Computed values

wurtzite gallium nitride (P6₃mc), rhodium at an interstitial site, charge 0, spin 1/2, about C1 symmetry, nucleus: Ga with 4 N at 1.91 to 1.95 Å, 4.16 Å from the atom with the most spin / DD-PBE0 on HSE06 geometries (remark: the isotropic part lacks core polarization) / gallium-69 contact hyperfine constant 66.4 MHz / anisotropic part (A∥ − a_iso)/2 of the ⁶⁹Ga hyperfine interaction 5.10 MHz